Calculated properties

* trigonal BaSi4O9 (P321), substitutional K on the Ba site: r2SCAN with HSE06 band edges (remark: further charges may be stable) number of unpaired electrons in the 0 charge state 1, number of unpaired electrons in the -1 charge state 0.00
* BaTi0.238Zr0.762O3 (Pm-3m), configurationally random alloy: r2SCAN meta-GGA cell volume per atom 14.4 A^3/atom
* chalcopyrite CuAlSe2 (I-42d), Se vacancy: r2SCAN with HSE06 band edges number of unpaired electrons in the +2 charge state 0.00, number of unpaired electrons in the 0 charge state 0.00, number of unpaired electrons in the -1 charge state 1, number of unpaired electrons in the -2 charge state 0.00
* orthorhombic GaAlSe3 (Cmc21): r2SCAN+rVV10 E above hull 15 meV/atom, energy of cohesion 3.81 eV/atom, density 4.84 g/cm^3
* monoclinic HfO2 (P21/c), substitutional S on the O site: HSE06 hybrid DFT metastable E(+/2+) - E_VBM 2.51 eV, metastable E_CBM - E(+/2+) 3.18 eV, metastable E(0/+) - E_VBM 1.54 eV, metastable E_CBM - E(0/+) 4.15 eV
* cubic ordered In0.125Ga0.875Sb (F-43m), neutral In vacancy, In-rich growth conditions: r2SCAN+rVV10 defect formation energy without geometry optimisation 2.93 eV
* monoclinic Sr2Pt2In (C2/c), (0 0 1) surface plane, half a layer of In termination above Sr: r2SCAN meta-GGA averaged surface energy E_surf 0.89 J/m2, mean tensile surface stress τ (in-plane average) 1.2 N/m
* Zn3Mo2O9 (P21/m), Zn vacancy, site 2e at 0.1 0.25 0.76: r2SCAN with HSE06 band edges E(+/2+) - E_VBM 0.05 eV, E_CBM - E(+/2+) 4.44 eV, E(2-/-) - E_VBM 1.75 eV, E_CBM - E(2-/-) 2.75 eV